Relaxed structures from a DFT study of an ordered monolayer of the carboxylic acid C12H24O3 (R-COOH → RCOO* + ½ H2, R = 11-hydroxyundecyl) on bare Ta(110)

They can include metastable forms, forms that only their symmetry keeps from distorting, and reference structures, such as a clean host or a free molecule. Many lattices were held, and may come from another functional. Learned potentials proposed many of the starting structures, and made any amorphous part.

A slab (24 C, 46 H, 6 O and 20 Ta atoms), relaxed in rev-vdW-DF2 with the first 10 atoms held:
96
Lattice="6.6556 5.3786 0 -3.8032 2.6893 0 0 0 42" pbc="T T F"
Ta -1.902 1.345 1
Ta 0.951 1.345 1
Ta 0 4.034 1
Ta 2.852 4.034 1
Ta 1.902 6.723 1
Ta 0 0 3.329
Ta -0.951 2.689 3.329
Ta 1.902 2.689 3.329
Ta 0.951 5.379 3.329
Ta 3.803 5.379 3.329
Ta 0.01 4.032 5.649
Ta 2.872 4.024 5.621
Ta 1.906 6.73 5.592
Ta 0.943 1.348 5.673
Ta -1.91 1.364 5.661
Ta 1.963 2.707 7.947
Ta 0.997 5.407 7.918
Ta 3.839 5.44 7.945
Ta -0.929 2.756 8.047
Ta 6.575 5.352 7.982
O 0.651 3.758 9.321
O 4.137 7.074 9.349
O 3.343 3.035 9.538
O -0.315 1.264 9.643
C -0.633 4.333 9.76
C 5.091 6.048 9.788
H -1.18 2.905 11.229
C -0.966 3.984 11.189
H 3.829 4.978 11.162
C 4.746 5.596 11.193
H 1.894 1.814 11.438
H 2.156 6.527 11.565
H -3.643 2.692 11.73
H 1.128 4.084 11.734
H 4.492 6.512 11.756
C 5.859 4.871 11.94
C 0.147 4.309 12.195
H 0.148 5.39 12.425
H -0.013 2.416 13.213
C 5.598 4.887 13.448
C 0.002 3.492 13.479
H 4.651 4.358 13.673
H 5.434 5.934 13.762
H -0.98 3.703 13.95
H 2.097 3.572 14.006
H 3.072 5.931 14.041
H -2.793 2.134 14.054
C 2.915 6.993 14.299
C 1.115 3.741 14.494
H 1.105 4.805 14.796
H 1.046 1.796 15.441
C 1.013 2.862 15.74
C 2.647 7.127 15.797
H 6.269 5.5 16.039
H 1.706 6.598 16.052
H 0.024 3.015 16.216
H 3.103 3.001 16.285
H -1.945 1.755 16.425
H 3.958 5.536 16.441
C 3.773 6.599 16.678
C 2.112 3.142 16.763
H 2.067 4.209 17.059
H -1.69 3.895 17.735
C 2.031 2.273 18.018
C 3.496 6.745 18.172
H -3.358 2.426 18.409
H 2.564 6.2 18.425
H 1.031 2.391 18.482
H 0.304 5.198 18.572
H -1.097 1.405 18.814
H 4.832 5.175 18.797
C 3.109 2.62 19.042
C 4.628 6.23 19.053
H 3.02 3.691 19.31
H -0.599 3.404 20.077
C -0.737 4.474 20.323
C 4.339 6.332 20.55
H 2.063 1.868 20.786
H -2.491 2.005 20.831
H 1.33 4.847 20.842
H 3.391 5.802 20.766
H 5.666 4.715 21.056
H -0.276 0.932 21.303
C 0.333 4.929 21.315
C 5.442 5.733 21.416
H 3.98 3.308 21.549
H 0.521 3.076 22.435
C 0.357 4.156 22.617
C 5.078 5.646 22.896
H 4.081 5.176 23.008
H -0.605 4.269 23.155
H -1.652 1.273 23.343
O 1.442 4.692 23.412
H 2.071 6.655 23.541
O 6.061 4.923 23.65
H 1.443 4.259 24.285

A slab (24 C, 46 H, 6 O and 20 Ta atoms), relaxed in rev-vdW-DF2 with the first 10 atoms held:
96
Lattice="-6.6556 2.6893 0 -0.9508 -5.3786 0 0 0 42" pbc="T T F"
Ta -2.852 -4.034 1
Ta -6.656 -1.345 1
Ta -3.803 -1.345 1
Ta -0.951 -1.345 1
Ta -4.754 1.345 1
Ta -4.754 -2.689 3.329
Ta -1.902 -2.689 3.329
Ta -5.705 0 3.329
Ta -2.852 0 3.329
Ta 0 0 3.329
Ta -2.864 -4.052 5.614
Ta -4.769 1.36 5.613
Ta -6.645 -1.303 5.67
Ta -3.787 -1.342 5.656
Ta -0.95 -1.35 5.697
Ta -1.921 -2.766 7.916
Ta -4.783 -2.687 7.881
Ta -2.82 -0.003 7.937
Ta -7.578 -2.585 8.057
Ta -5.685 0.152 8.062
O -4.373 -1.041 9.255
O -2.165 -1.432 9.533
C -3.415 -2.062 9.651
O -6.2 0.516 10.124
O -7.485 -2.646 10.181
C -6.449 1.592 10.766
H -4.552 -3.289 11.008
C -3.683 -2.604 11.036
H -2.804 -3.223 11.298
H -4.895 -1.019 11.838
H -3.158 -0.688 11.891
C -3.914 -1.481 12.053
C -6.571 1.475 12.262
H -0.661 -2.008 12.461
H -5.61 1.055 12.616
H -7.166 -1.825 12.755
H -1.266 0.394 12.803
C -0.245 0.049 13.051
C -3.85 -1.942 13.507
H -4.528 -2.806 13.662
H -2.831 -2.311 13.734
H -3.636 0.084 14.228
H -5.284 -0.552 14.329
C -4.222 -0.824 14.482
C -0.128 -0.226 14.553
H -0.742 -1.114 14.808
H -5.738 2.177 14.783
H -0.932 -3.534 15.18
H -2.562 -4.216 15.307
C -1.49 -4.449 15.463
C -4 -1.161 15.954
H -2.926 -1.364 16.129
H -4.533 -2.1 16.205
H -3.961 0.899 16.61
H -5.551 0.135 16.723
C -1.243 -4.757 16.941
C -4.471 -0.046 16.888
H -6.819 -2.26 17.098
H -0.808 -0.324 17.204
H -1.217 -2.701 17.622
H -2.795 -3.489 17.758
C -1.708 -3.657 17.893
C -4.228 -0.328 18.37
H -3.145 -0.483 18.544
H -4.72 -1.281 18.649
H -5.185 -3.638 18.997
H -5.815 0.955 19.092
C -4.736 0.792 19.279
C -1.427 -3.974 19.361
H -6.995 -1.429 19.508
H -1.898 -4.944 19.619
H -3.021 -2.74 20.131
H -1.448 -1.935 20.093
C -1.941 -2.901 20.319
C -4.512 0.531 20.769
H -3.437 0.334 20.947
H -5.044 -0.394 21.066
H -5.36 -2.77 21.37
H -6.034 1.919 21.467
C -4.967 1.695 21.651
C -1.743 -3.246 21.795
H -2.175 -4.247 21.992
H -0.667 -3.336 22.033
H -3.479 -2.136 22.431
H -1.969 -1.227 22.581
C -2.416 -2.229 22.716
C -4.765 1.438 23.142
H -3.73 1.095 23.331
H -5.431 0.619 23.474
O -6.015 -2.776 23.927
C -2.361 -2.619 24.183
H -5.167 -2.393 24.249
H -2.542 -3.704 24.302
H -1.374 -2.388 24.621
O -3.399 -1.867 24.866
H -3.308 -2.008 25.826

A slab (24 C, 46 H, 6 O and 20 Ta atoms), relaxed in rev-vdW-DF2 with the first 10 atoms held:
96
Lattice="-6.6556 2.6893 0 -0.9508 -5.3786 0 0 0 42" pbc="T T F"
Ta -2.852 -4.034 1
Ta -6.656 -1.345 1
Ta -3.803 -1.345 1
Ta -0.951 -1.345 1
Ta -4.754 1.345 1
Ta -4.754 -2.689 3.329
Ta -1.902 -2.689 3.329
Ta -5.705 0 3.329
Ta -2.852 0 3.329
Ta 0 0 3.329
Ta -2.827 -4.033 5.625
Ta -4.774 1.33 5.582
Ta -3.795 -1.357 5.673
Ta -0.965 -1.366 5.692
Ta -6.638 -1.321 5.673
Ta -4.841 -2.798 7.873
Ta -2.762 0.032 7.916
Ta -0.961 -5.359 7.967
Ta -5.608 0.031 7.972
Ta -1.982 -2.718 8.078
O -4.968 -1.451 9.486
O -2.664 -1.204 9.598
O -7.04 0.153 9.746
C -3.737 -2.084 9.766
O -0.104 -0.323 10.072
C -6.914 1.197 10.536
H -4.461 -3.594 11.11
C -3.751 -2.746 11.132
H -2.751 -3.182 11.311
H -3.616 -0.777 12.003
C -6.83 0.969 12.014
H -5.216 -1.522 12.118
C -4.136 -1.733 12.216
H -5.794 0.617 12.2
H -0.824 -2.572 12.28
H -7.477 -2.325 12.462
H -1.521 -0.196 12.753
C -0.458 -0.481 12.862
C -3.822 -2.144 13.653
H -2.739 -2.347 13.758
H -4.337 -3.093 13.905
H -3.814 -0.083 14.274
C -6.771 1.997 14.337
H -5.688 1.787 14.432
C -4.237 -1.045 14.633
H -5.337 -0.919 14.593
H -0.633 -1.593 14.722
H -0.971 -3.958 14.784
C -1.429 -4.872 15.211
H -2.524 -4.706 15.175
H -2.705 -1.37 16.128
C -3.804 -1.249 16.083
H -4.23 -2.193 16.476
H -3.829 0.86 16.536
C -0.982 -5.024 16.664
H -6.539 -2.47 16.698
H -5.331 0.023 16.936
C -4.229 -0.08 16.97
H -0.972 -2.906 17.099
H -0.463 -0.574 17.088
C -1.378 -3.839 17.54
H -2.48 -3.722 17.524
C -3.777 -0.184 18.426
H -2.675 -0.278 18.467
H -4.761 -3.437 18.797
H -4.178 -1.114 18.874
C -0.906 -3.959 18.988
H -6.46 -1.368 19.015
H -5.321 1.121 19.197
C -4.22 1.02 19.258
H -1.305 -4.896 19.426
H -0.927 -1.841 19.429
C -1.344 -2.777 19.849
H -2.444 -2.671 19.78
C -3.797 0.965 20.726
H -2.702 0.811 20.787
H -4.62 -2.274 21.024
H -4.255 0.084 21.216
C -0.951 -2.898 21.32
H -6.209 -2.953 21.397
H -6.508 -0.271 21.427
C -5.123 -3.143 21.488
H -1.344 -3.851 21.723
H -1.064 -0.784 21.827
H -2.593 -1.658 21.965
C -1.507 -1.744 22.151
C -4.747 -3.187 22.966
H -3.698 -3.518 23.079
H -4.419 1.439 23.487
O -4.948 -1.908 23.591
C -1.304 -1.92 23.645
H -1.503 -2.969 23.939
H -4.073 -1.556 23.87
H -6.925 1.015 23.943
O -2.242 -1.034 24.312
H -2.061 -1.047 25.269

A slab (24 C, 46 H, 6 O and 20 Ta atoms), relaxed in rev-vdW-DF2 with the first 10 atoms held:
96
Lattice="-6.6556 2.6893 0 -0.9508 -5.3786 0 0 0 42" pbc="T T F"
Ta -2.852 -4.034 1
Ta -6.656 -1.345 1
Ta -3.803 -1.345 1
Ta -0.951 -1.345 1
Ta -4.754 1.345 1
Ta -4.754 -2.689 3.329
Ta -1.902 -2.689 3.329
Ta -5.705 0 3.329
Ta -2.852 0 3.329
Ta 0 0 3.329
Ta -2.867 -4.053 5.624
Ta -6.655 -1.335 5.632
Ta -3.784 -1.349 5.644
Ta -0.943 -1.32 5.696
Ta -4.763 1.331 5.663
Ta -0.952 -5.275 7.948
Ta -4.706 -2.737 7.874
Ta -1.894 -2.728 7.934
Ta -5.728 -0.032 7.987
Ta -2.849 -0.005 8.038
O -5.412 1.734 9.284
O -4.178 -0.097 9.735
C -4.067 1.293 9.672
O -1.356 -0.202 9.878
O -1.47 -2.446 9.976
H -4.228 -2.259 10.421
C -1.366 -1.312 10.554
C -4.49 -3.26 10.832
H -3.53 -3.702 11.135
H -6.398 -2.649 11.626
C -5.428 -3.005 12.016
C -1.215 -1.361 12.047
H -6.817 1.047 12.246
H -1.815 -2.223 12.389
H -4.696 -1.014 12.391
H -1.911 -4.641 12.492
H -2.634 0.163 12.572
H -4.669 1.431 12.566
C -1.593 -0.108 12.818
C -4.857 -1.946 12.968
H -3.86 -2.268 13.325
H -6.751 -1.343 13.818
C -5.754 -1.663 14.175
C -1.481 -0.304 14.328
H -2.129 -1.148 14.636
H -0.449 -0.596 14.6
H -5.088 0.353 14.608
H -5.916 -2.607 14.733
H -3.864 -4.14 14.793
H -2.187 -3.585 14.774
C -2.837 -4.426 15.09
C -5.208 -0.61 15.143
H -4.195 -0.906 15.474
H -7.117 -0.129 16.041
C -6.098 -0.403 16.371
C -2.781 -4.556 16.608
H -5.517 1.632 16.828
H -1.757 -4.833 16.925
H -6.199 -1.368 16.907
H -2.485 -0.01 16.932
H -4.223 -2.989 16.966
H -2.544 -2.443 16.975
C -3.207 -3.267 17.305
C -5.588 0.656 17.35
H -4.559 0.4 17.663
H -0.849 -1.654 18.28
C -6.468 0.808 18.593
C -3.189 -3.344 18.828
H -6.93 -2.513 19.046
H -4.627 -1.758 19.136
H -2.945 -1.223 19.115
H -6.514 -0.163 19.124
H -3.857 -4.161 19.164
H -2.174 -3.619 19.175
C -3.61 -2.03 19.48
C -5.993 1.888 19.568
H -4.948 1.681 19.862
H -1.253 -0.52 20.526
C -0.205 -0.7 20.825
C -3.572 -2.051 21.007
H -3.169 0.059 21.144
H -0.768 -3.989 21.273
H -2.569 -2.375 21.343
H -4.882 -0.339 21.305
H -4.277 -2.803 21.402
H -6.846 1.03 21.374
C -3.868 -0.671 21.591
C -7.365 -2.286 21.783
H -6.311 -2.449 22.064
H -2.355 -4.658 22.889
O -1.427 -4.958 23.017
C -3.697 -0.581 23.099
H -2.864 -1.23 23.431
O -3.38 0.803 23.4
H -4.617 -0.886 23.629
H -3.435 0.939 24.364

A slab (24 C, 46 H, 6 O and 20 Ta atoms), relaxed in rev-vdW-DF2 with the first 10 atoms held:
96
Lattice="6.6556 5.3786 0 -3.8032 2.6893 0 0 0 42" pbc="T T F"
Ta -1.902 1.345 1
Ta 0.951 1.345 1
Ta 0 4.034 1
Ta 2.852 4.034 1
Ta 1.902 6.723 1
Ta 0 0 3.329
Ta -0.951 2.689 3.329
Ta 1.902 2.689 3.329
Ta 0.951 5.379 3.329
Ta 3.803 5.379 3.329
Ta 0.946 1.341 5.631
Ta -1.915 1.358 5.6
Ta 1.881 6.706 5.622
Ta 0.024 4.044 5.67
Ta 2.86 4.02 5.677
Ta -0.974 2.664 7.917
Ta 3.802 5.36 7.926
Ta 2.835 8.048 7.901
Ta 1.859 2.592 7.99
Ta 1.024 5.38 8.067
O 0.356 1.611 9.334
O -2.368 2.304 9.474
O 3.859 4.052 9.586
C -2.162 3.697 9.72
O 1.512 4.007 9.657
C 2.658 4.783 9.845
C -1.71 3.954 11.13
H 2.541 2.265 11.199
C 2.708 5.52 11.169
H 3.662 6.074 11.208
H 1.899 6.273 11.17
H -0.881 3.238 11.281
H -3.429 2.913 11.979
C 1.026 1.084 12.217
H 0.373 1.974 12.235
H 1.603 4.079 12.35
H 3.366 3.846 12.387
C 2.57 4.616 12.399
H -1.638 2.585 13.61
C -2.134 3.574 13.59
H -1.325 4.32 13.726
C 2.648 5.397 13.711
H 1.894 6.21 13.7
H 3.635 5.896 13.788
H -0.149 0.295 14.614
C 0.7 0.991 14.766
H 0.264 2.007 14.789
H 1.431 4.021 14.848
C 2.419 4.517 14.941
H 3.169 3.7 14.955
H -2.027 2.355 16.09
C -2.434 3.384 16.107
H -1.558 4.053 16.232
H 1.758 6.124 16.228
C 2.474 5.278 16.265
H 3.477 5.732 16.39
H 6.21 5.582 17.183
C 0.444 0.854 17.312
H 0.06 1.891 17.348
H 1.151 3.948 17.337
H 2.867 3.557 17.524
C 2.152 4.404 17.477
H -2.294 2.171 18.601
C -2.676 3.21 18.637
H 1.489 6.033 18.735
H -1.781 3.856 18.754
C 2.174 5.163 18.803
H 3.185 5.584 18.973
H 0.763 3.874 19.807
H 5.988 5.423 19.754
C 0.225 0.692 19.857
H -0.155 1.731 19.885
C 1.77 4.299 19.996
H 2.455 3.43 20.071
H -2.521 2.023 21.176
C -2.871 3.073 21.177
H -1.955 3.696 21.239
H 1.085 5.927 21.248
C 1.752 5.045 21.331
H 2.762 5.443 21.55
H 0.281 3.745 22.236
C 0.068 0.654 22.408
H -0.328 1.683 22.354
H 5.841 5.364 22.416
C 1.281 4.15 22.477
H 1.957 3.28 22.575
C -2.975 3.195 23.726
H -2.004 3.728 23.66
C 1.199 4.857 23.816
H 0.485 5.703 23.763
H -2.739 2.136 23.929
H 2.187 5.265 24.106
O 0.074 0.981 24.843
H 0.15 1.96 24.846
O 0.753 3.892 24.793
H 0.616 4.342 25.646

A slab (24 C, 46 H, 6 O and 20 Ta atoms), relaxed in rev-vdW-DF2 with the first 10 atoms held:
96
Lattice="6.6556 5.3786 0 -3.8032 2.6893 0 0 0 42" pbc="T T F"
Ta -1.902 1.345 1
Ta 0.951 1.345 1
Ta 0 4.034 1
Ta 2.852 4.034 1
Ta 1.902 6.723 1
Ta 0 0 3.329
Ta -0.951 2.689 3.329
Ta 1.902 2.689 3.329
Ta 0.951 5.379 3.329
Ta 3.803 5.379 3.329
Ta -1.886 1.336 5.587
Ta 0.989 1.36 5.606
Ta 1.891 6.713 5.614
Ta 0.004 4.048 5.715
Ta 2.834 4.017 5.698
Ta -3.718 2.68 7.834
Ta 3.813 5.441 7.909
Ta -0.935 2.616 7.976
Ta 0.965 5.536 8.036
Ta 1.916 2.582 8.086
O 5.354 6.036 9.317
O 2.436 6.558 9.42
O 0.448 3.044 9.571
C 5.044 4.662 9.71
O -0.414 5.194 9.664
C -0.68 3.837 9.886
C 4.627 4.644 11.159
H 3.763 5.333 11.221
C -1.172 3.585 11.294
H -1.642 2.589 11.35
H 4.248 3.646 11.416
H 1.841 1.64 11.487
H -0.342 0.526 11.697
H 0.821 4.268 11.866
C 5.724 5.081 12.138
C -0.023 3.716 12.323
H 2.624 6.932 12.297
H 0.374 2.713 12.556
H 4.611 6.491 13.338
H 3.006 2.738 13.397
C 5.153 5.537 13.484
C -0.419 4.411 13.624
H 4.398 4.809 13.841
H 0.4 0.948 14.126
H -1.262 3.87 14.096
H 1.593 5.024 14.14
C -0.425 0.343 14.551
C 0.74 4.501 14.619
H 1.101 3.479 14.847
H 2.87 7.426 14.793
H -1.288 2.027 15.599
H 3.871 3.559 15.71
C -0.909 1.014 15.836
C 0.378 5.208 15.925
H 4.885 5.832 16.25
H 1.078 1.601 16.442
H -0.508 4.715 16.371
H 2.407 5.698 16.501
C 0.191 1.114 16.892
C 1.515 5.213 16.946
H -3.285 2.784 17.176
H 1.815 4.169 17.162
H -0.503 2.917 17.873
H 4.696 4.282 18.045
C -0.214 1.884 18.148
C 1.158 5.917 18.255
H -1.121 1.422 18.588
H 0.244 5.456 18.681
H 1.801 2.378 18.774
H 3.196 6.315 18.846
C 0.889 1.92 19.206
C 2.28 5.876 19.291
H -2.635 3.571 19.47
H 2.533 4.823 19.524
H 0.312 3.732 20.255
H 5.451 4.968 20.336
C 0.486 2.664 20.48
C 1.956 6.624 20.586
H -0.485 2.265 20.831
H 4.019 7.09 21.016
H 1.08 6.156 21.077
H 2.462 2.996 21.346
C 3.143 6.673 21.549
C 1.503 2.509 21.615
H 1.723 1.436 21.754
H 3.429 5.651 21.86
H -0.342 0.452 22.488
C 2.903 7.53 22.784
C 0.983 3.05 22.946
H 1.072 4.154 22.991
H -0.081 2.791 23.069
H 2.132 7.066 23.435
O -2.514 2.284 23.495
H -2.484 3.166 23.929
O 1.634 2.453 24.089
H 2.57 2.726 24.109

A slab (12 C, 23 H, 3 O and 12 Ta atoms), relaxed in rev-vdW-DF2 with the first 6 atoms held:
50
Lattice="4.754 2.6893 0 -3.8032 2.6893 0 0 0 42" pbc="T T F"
Ta -1.902 1.345 1
Ta 0.951 1.345 1
Ta 0 4.034 1
Ta 0 0 3.329
Ta -0.951 2.689 3.329
Ta 1.902 2.689 3.329
Ta -1.909 1.367 5.61
Ta 0.945 1.354 5.666
Ta -0.011 4.047 5.673
Ta 1.93 2.768 7.894
Ta 0.066 0.057 8.009
Ta -0.984 2.672 7.954
O 0.438 1.774 9.382
O -1.092 4.184 9.451
C 1.476 0.835 9.759
H 1.124 4.077 11.048
C -2.346 3.125 11.212
H -1.408 2.561 11.371
H 4.084 2.847 11.585
C 1.229 4.974 11.691
H 1.54 1.363 11.817
H 0.16 2.799 13.107
C 1.435 4.549 13.148
H 2.388 3.987 13.222
C 0.31 3.699 13.734
H -0.644 4.262 13.688
H -3.18 2.762 13.776
H -0.699 1.523 15.155
H 1.536 2.709 15.216
C 0.581 3.271 15.177
C -0.531 2.418 15.788
H -1.484 2.984 15.763
H 0.739 4.171 15.803
H 0.713 1.41 17.244
C -0.24 1.976 17.222
H 3.251 2.913 17.199
C -1.35 1.121 17.831
H -2.308 1.678 17.795
H -0.069 2.871 17.852
H 2.531 1.535 19.123
H -0.078 0.192 19.318
C 3.682 3.37 19.271
C 2.621 2.402 19.803
H 1.631 2.899 19.808
H -1.02 1.57 19.927
C 2.936 1.882 21.2
H 0.145 4.132 21.22
O -1.746 3.506 21.61
H 1.166 1.188 21.749
H 2.921 2.708 21.937

A slab (12 C, 23 H, 3 O and 12 Ta atoms), relaxed in rev-vdW-DF2 with the first 6 atoms held:
50
Lattice="4.754 2.6893 0 -3.8032 2.6893 0 0 0 42" pbc="T T F"
Ta -1.902 1.345 1
Ta 0.951 1.345 1
Ta 0 4.034 1
Ta 0 0 3.329
Ta -0.951 2.689 3.329
Ta 1.902 2.689 3.329
Ta 2.826 4.042 5.615
Ta 0.936 1.359 5.669
Ta -0.018 4.031 5.662
Ta -1.004 2.643 7.929
Ta 1.889 2.742 7.963
Ta 0.918 5.312 7.961
O -0.631 4.358 9.3
O 0.511 2.421 9.57
C 0.657 3.813 9.736
H -1.65 1.425 10.903
H 4.686 2.734 11.062
C 0.968 4.322 11.12
C 2.34 3.988 11.693
H 0.166 3.981 11.804
H 2.377 2.931 12.013
H -2.095 3.275 12.458
H 0.045 1.97 12.879
C -2.104 2.24 12.857
C -0.794 1.993 13.598
H -2.937 2.211 13.585
H -0.815 0.995 14.078
H -0.521 4.059 14.152
C -0.541 3.07 14.653
H 1.611 2.851 14.781
H -1.404 3.108 15.345
C 0.741 2.899 15.463
H 0.975 4.993 15.941
H 0.716 1.926 15.992
C 0.942 4.023 16.478
H 3.091 3.857 16.681
H 0.055 4.079 17.137
C 2.198 3.881 17.334
H -2.445 3.287 17.846
H 2.176 2.905 17.857
C -2.411 2.309 18.366
H -0.246 2.251 18.505
H 1.477 4.972 19.05
C -1.12 2.222 19.18
H -1.081 1.253 19.714
H 2.696 1.643 19.69
C -0.988 3.356 20.189
O 0.307 3.41 20.813
H -1.786 3.276 20.955
H 0.452 2.571 21.289

A slab (12 C, 23 H, 3 O and 12 Ta atoms), relaxed in rev-vdW-DF2 with the first 6 atoms held:
50
Lattice="4.754 2.6893 0 -3.8032 2.6893 0 0 0 42" pbc="T T F"
Ta -1.902 1.345 1
Ta 0.951 1.345 1
Ta 0 4.034 1
Ta 0 0 3.329
Ta -0.951 2.689 3.329
Ta 1.902 2.689 3.329
Ta -1.876 1.346 5.61
Ta 0.964 1.343 5.666
Ta 0.018 4.027 5.673
Ta 1.971 2.744 7.892
Ta 0.037 0.08 8.006
Ta -0.951 2.653 7.953
O 1.526 0.991 9.384
O 0.515 3.048 9.449
C 0.299 1.665 9.757
H 3.467 2.414 11.031
C -0.081 1.517 11.207
H -0.922 2.217 11.36
H 1.313 4.8 11.597
C 4.266 2.816 11.685
H 0.764 1.9 11.818
C 3.773 2.874 13.134
H -1.241 3.769 13.068
H 2.921 3.582 13.19
H 0.391 3.513 13.695
C -0.462 4.219 13.716
H -0.189 0.622 13.774
C 2.806 1.644 15.143
H -2.193 2.528 15.096
H 1.948 2.345 15.156
H -0.568 2.299 15.748
C -1.429 2.997 15.747
H 3.579 2.107 15.789
H 1.579 4.006 17.109
H 0.958 1.128 17.163
C -1.983 3.122 17.167
C -2.416 1.784 17.767
H -1.222 3.592 17.819
H 3.2 3.778 17.769
H 0.598 2.764 19.068
C 1.777 4.588 19.185
H 0.923 5.292 19.19
C 1.335 3.235 19.745
H 2.2 2.549 19.789
H -2.217 2.346 19.852
C 0.724 3.338 21.13
H -0.195 3.955 21.1
O 0.412 2.002 21.583
H 1.436 3.826 21.825
H -0.156 2.072 22.37

A slab (24 C, 46 H, 6 O and 28 Ta atoms), relaxed in rev-vdW-DF2 with the first 14 atoms held:
104
Lattice="-9.5081 2.6893 0 -0.9508 -5.3786 0 0 0 42" pbc="T T F"
Ta -2.852 -4.034 1
Ta -9.508 -1.345 1
Ta -6.656 -1.345 1
Ta -3.803 -1.345 1
Ta -0.951 -1.345 1
Ta -7.606 1.345 1
Ta -4.754 1.345 1
Ta -7.606 -2.689 3.329
Ta -4.754 -2.689 3.329
Ta -1.902 -2.689 3.329
Ta -8.557 0 3.329
Ta -5.705 0 3.329
Ta -2.852 0 3.329
Ta 0 0 3.329
Ta -3.792 -1.364 5.615
Ta -9.517 -1.346 5.617
Ta -6.655 -1.325 5.594
Ta -2.853 -4.045 5.674
Ta -0.945 -1.336 5.686
Ta -4.751 1.33 5.687
Ta -7.62 1.353 5.675
Ta -7.519 -2.608 7.917
Ta -4.697 -2.632 7.944
Ta -8.655 -0.05 7.938
Ta -2.924 -0.072 7.945
Ta -1.958 -2.762 7.955
Ta -10.314 -2.671 8.043
Ta -5.851 -0.078 7.96
O -2.373 -4.548 9.323
O -6.556 1.229 9.425
O -4.576 -4.016 9.53
O -8.887 1.275 9.627
C -3.292 -3.463 9.711
C -7.694 1.998 9.797
H -4.208 -1.154 10.612
H -9.501 -0.993 10.829
C -3.029 -2.904 11.085
H -2.012 -2.471 11.087
C -8.408 -2.812 11.182
H -7.382 -2.402 11.167
C -4.044 -1.827 11.479
C -9.369 -1.728 11.648
H -5.023 -2.295 11.688
H -0.859 -4.848 11.848
H -3.029 -3.733 11.822
H -7.449 1.715 11.895
H -4.701 0.789 12.155
H -2.592 -0.553 12.431
H -0.372 -1.839 12.507
H -7.829 -0.6 12.649
C -3.582 -0.99 12.669
C -8.837 -1 12.885
C -4.549 0.135 13.037
H -5.543 -0.294 13.274
C -9.733 0.146 13.35
H -3.419 -1.642 13.549
H -1.229 -2.939 13.599
H -8.69 -1.72 13.713
H -6.093 -2.597 13.794
H -4.008 -3.997 13.988
H -0.781 0.044 14.159
C -4.053 0.959 14.227
H -8.19 1.333 14.296
C -5.941 -3.289 14.645
C -9.184 0.915 14.552
H -5.99 1.671 14.876
C -0.601 -0.645 15.008
H -3.889 0.286 15.091
H -1.592 -1.069 15.263
H -6.498 -0.674 15.429
H -9.013 0.216 15.393
H -4.428 -2.091 15.628
H -2.186 -3.447 15.799
C -5.43 -2.505 15.856
H -9.553 -2.09 15.93
C -1.023 -5.226 16.2
C -6.357 -1.368 16.281
H -7.366 -1.781 16.489
C -1.976 -4.12 16.654
H -5.279 -3.199 16.705
H -2.947 -4.564 16.944
H -6.911 1.243 16.986
H -9.381 2.158 17.046
H -4.853 -0.183 17.3
H -2.567 -1.499 17.363
C -5.867 -0.58 17.498
H -9.969 -0.169 17.545
C -1.441 -3.292 17.823
C -6.806 0.571 17.859
H -7.82 0.183 18.074
C -2.393 -2.166 18.228
H -5.754 -1.256 18.366
H -3.377 -2.589 18.504
H -8.187 -2.293 18.594
H -1.253 -3.956 18.689
H -6.262 -3.62 18.895
C -6.342 1.388 19.059
H -0.848 -0.955 19.153
O -8.185 -2.901 19.358
C -1.867 -1.328 19.379
O -2.776 -0.225 19.572
H -6.326 0.765 19.967
H -1.8 -1.941 20.299
H -2.485 0.283 20.351

A slab (24 C, 46 H, 6 O and 28 Ta atoms), relaxed in rev-vdW-DF2 with the first 14 atoms held:
104
Lattice="0 8.0679 0 -6.6556 2.6893 0 0 0 42" pbc="T T F"
Ta -1.902 1.345 1
Ta -5.705 4.034 1
Ta -2.852 4.034 1
Ta 0 4.034 1
Ta -3.803 6.723 1
Ta -0.951 6.723 1
Ta -4.754 9.412 1
Ta 0 0 3.329
Ta -3.803 2.689 3.329
Ta -0.951 2.689 3.329
Ta -4.754 5.379 3.329
Ta -1.902 5.379 3.329
Ta -5.705 8.068 3.329
Ta -2.852 8.068 3.329
Ta -0.013 4.035 5.644
Ta -3.815 6.713 5.648
Ta -0.951 6.717 5.618
Ta -4.75 9.406 5.635
Ta -1.885 1.353 5.651
Ta -5.705 4.027 5.668
Ta -2.841 4.044 5.702
Ta -3.758 2.63 7.87
Ta -5.746 8.047 7.891
Ta -2.909 8.036 7.91
Ta -6.643 10.651 7.945
Ta -0.925 2.701 7.977
Ta -1.859 5.446 8.035
Ta -4.765 5.351 8.066
O -5.129 3.453 9.313
O -4.419 7.18 9.312
O -0.694 1.28 9.511
O -3.116 5.348 9.69
C -6.055 4.503 9.76
C -3.081 6.753 9.794
H -2.769 1.347 11.016
H -6.256 6.99 11.137
H -4.394 8.719 11.128
H -1.068 3.318 11.192
C -5.888 4.856 11.217
C -2.82 7.241 11.209
H -4.817 4.993 11.432
H -1.732 7.189 11.392
C -3.367 8.639 11.529
C -0.043 3.403 11.606
H -6.235 3.98 11.803
H -3.294 6.509 11.894
H -5.169 10.153 12.795
H -1.917 4.795 12.878
C -3.429 8.908 13.036
H -3.686 3.005 13.079
C -0.15 3.592 13.117
H -0.458 5.741 13.203
C -4.233 2.093 13.391
C -0.992 4.811 13.487
H -3.911 8.038 13.524
H -2.409 8.969 13.465
H -0.611 2.688 13.561
H -5.796 6.361 13.568
H -6.415 3.285 14.518
H -3.192 5.963 14.585
C -4.604 2.172 14.873
H -5.05 4.294 15.014
C -1.381 4.859 14.962
H -1.84 6.973 15.115
C -5.55 3.325 15.211
H -1.86 3.898 15.234
H -5.088 9.287 15.165
C -2.339 5.999 15.293
H -3.686 2.245 15.489
H -0.473 4.935 15.594
H -1.28 1.593 16.199
H -4.728 6.978 16.29
C -6.072 3.292 16.65
C -2.878 5.947 16.719
H -0.009 2.685 16.761
H -3.415 8.036 16.821
H -6.528 10.369 16.843
C -0.456 1.687 16.935
H -3.35 4.963 16.899
C -3.887 7.052 17.009
H -5.233 3.387 17.364
H -2.039 6.02 17.44
H -2.982 2.413 17.783
H -6.225 8.191 18.035
C -1.046 1.631 18.348
H -1.849 3.654 18.331
C -4.432 7.023 18.436
C -2.196 2.624 18.532
H -4.803 9.146 18.465
H -1.405 0.604 18.551
H -4.955 6.067 18.623
C -5.347 8.215 18.707
H -0.246 1.821 19.09
H -3.583 7.045 19.147
C -2.835 2.584 19.917
O -4.007 3.411 19.982
H -4.798 2.837 20.101
C -5.814 8.309 20.147
H -3.08 1.539 20.187
H -6.638 7.601 20.349
O -6.262 9.671 20.368
H -2.112 2.951 20.673
H -4.983 8.072 20.84
H -6.651 9.736 21.259
